Computed values

Na4AlGa3O8 (P1) / r²SCAN (remark: doubtful) / hole mass (harmonic mean over directions) 4.122 m_e
AlRu₅Ti₄ (P4/mmm, #123) / PBEsol+DMFT / largest lasting moment of a d shell in the paramagnet 0.047 μB / largest instantaneous moment of a d shell 1.561 μB / mass enhancement of the quasiparticles 1.094
BiSbSe₃ (P1̄, #2) / r²SCAN / hole mass (harmonic mean over directions) 0.819 m_e / energy relative to the P21/m order -5.685 meV/atom
CuPd₂Ta (I4/mmm, #139) / PET-OMat-S (machine-learned potential) (remark: without LO-TO splitting) / highest zone-center phonon 215 cm-1
Hg₄PbS₃Se₂ (Imm2, #44) / HSE / volume 29.1 Å³/atom
C₆H₃Cl₃ (C2/c, #15), biaxially strained by -2.4% in the (001) plane / r2SCAN+D3(BJ) / hole mass (harmonic mean over directions) 1.855 m_e / energy relative to the unstrained cell 1.293 meV/atom / mean in-plane stress, positive in tension -0.571 GPa
Ag₂As₄Ca₃Sn₂ (P3̄m1, #164) / r2SCAN+rVV10 / density 5.223 g/cm³ / mean distance to the nearest neighbour 2.791 Å / lattice constant a 4.328 Å / lattice constant c 17.11 Å / mean distance from the As site to its first shell of neighbours 2.803 Å
HgPbS₂ (P4̄m2, #115) / r²SCAN / electron effective mass 0.28 m_e
CuNiPt₂Sc₄ (R3̄m, #166) / PET-OMat-S (machine-learned potential) / bulk modulus 115 GPa
Cd₂Hf₇O₁₆ (R3̄, #148) / GGA-PBEsol / volume 12.0 Å³/atom
Al₈As₅PSb₂ (R3m, #160) / WC / computed smallest direct gap 0.742 eV
Au₄Mg₃Nb (P4/mmm, #123) / MS-PBEl / volume 17.3 Å³/atom